Compound, Case, Theory, Remark, Result
the gas-phase dissociation Ta(SiH3)F4 → Ta(SiH3)F3 + F, -, B2GP-PLYP-D3(BJ)//ωB97X-D3(BJ), not checked against measurements, bond dissociation energy at 0 K 6.03 eV
HfO2/SiO2 on Si(001) (model 2), Si atom (bonded to 4 O at 1.58 to 1.66 Å; 2.6 Å into the amorphous SiO2 from the SiO2/HfO2 interface nearest the channel's upper face) in a stack, r2SCAN ΔSCF on HSE06 geometries, atoms' shifts narrowly missed their lab check; one small model of the interface; the frozen core made Si's shifts 12% too large in test molecules; includes this model's interface dipole, core-level Si 2p binding-energy shift (relative to the mean line inside the Si) 3.79 eV